| Compound | Space group | Case | Theory | Result | measured |
|---|---|---|---|---|---|
| trigonal ordered WS1.5Se0.5 | P-3m1 | - | r2SCAN+rVV10 | minimum optical phonon frequency ω_min at the Γ point (imaginary modes negative) 16.45 cm^-1 | - |
| tetragonal YSc2AlN4 | I-4m2 | - | PET-OMat-S (machine-learned potential) | minimum optical phonon frequency ω_min at the Γ point (imaginary modes negative) -211.2 cm^-1 | - |
| rhombohedral ordered Cd0.5Hg0.5Se | R3m | - | PBE | minimum optical phonon frequency ω_min at the Γ point (imaginary modes negative) 26.34 cm^-1 | - |
| CsCl-type SiRu | Pm-3m | +0.8% biaxial strain in the (001) plane | PBEsol | minimum optical phonon frequency ω_min at the Γ point (imaginary modes negative) 227.8 cm^-1 | - |
| trigonal K2IrF6 (potassium hexafluoroiridate(IV)) | P-3m1 | - | r2SCAN | minimum optical phonon frequency ω_min at the Γ point (imaginary modes negative) 52.57 cm^-1 | - |
| LaNbO4 | I41/a | +1% biaxial strain in the (001) plane | PBE | minimum optical phonon frequency ω_min at the Γ point (imaginary modes negative) 96.27 cm^-1 | - |
| 1T-TiSe2 | P-3m1 | -0.5% biaxial strain in the (0001) plane | vdW-DF-cx | minimum optical phonon frequency ω_min at the Γ point (imaginary modes negative) 139.2 cm^-1 | - |
| trigonal Co5Ag6Cu | P3m1 | - | EAM (force field) | minimum optical phonon frequency ω_min at the Γ point (imaginary modes negative) 24.02 cm^-1 | - |
| 2H-tungsten disulphide | - | +3% biaxial strain in the (0001) plane, other dimensions held | r2SCAN+rVV10 | minimum optical phonon frequency ω_min at the Γ point (imaginary modes negative) 22.01 cm^-1 | - |
| alpha-yttrium | - | - | CHGNet 0.3.0 (machine-learned potential) | minimum optical phonon frequency ω_min at the Γ point (imaginary modes negative) 46.48 cm^-1 | - |
| GePb4 | R-3m | - | PBE | minimum optical phonon frequency ω_min at the Γ point (imaginary modes negative) 14.30 cm^-1 | - |
| LiBr (lithium bromide) | - | sheet | PBE+D4 | minimum optical phonon frequency ω_min at the Γ point (imaginary modes negative) 62.99 cm^-1 | - |
| Ge3Si | P-6m2 | - | r2SCAN | minimum optical phonon frequency ω_min at the Γ point (imaginary modes negative) 50.70 cm^-1 | - |
| AlB2-type zirconium diboride | P6/mmm | -3.6% biaxial strain in the (0001) plane, other dimensions held | PET-MAD-S 1.6 (machine-learned potential) | minimum optical phonon frequency ω_min at the Γ point (imaginary modes negative) 471.4 cm^-1 | - |
| LiH | Fm-3m | -2% uniaxial strain along [111] | LDA | minimum optical phonon frequency ω_min at the Γ point (imaginary modes negative) 667.4 cm^-1; ⟨ε_∞⟩ 5.055 | unstrained LiH (NaCl type, Fm-3m): electronic permittivity = 3.6 (infrared reflectivity oscillator fit) |
| CaMnZn | P4/nmm | - | LDA | minimum optical phonon frequency ω_min at the Γ point (imaginary modes negative) 107.8 cm^-1 | - |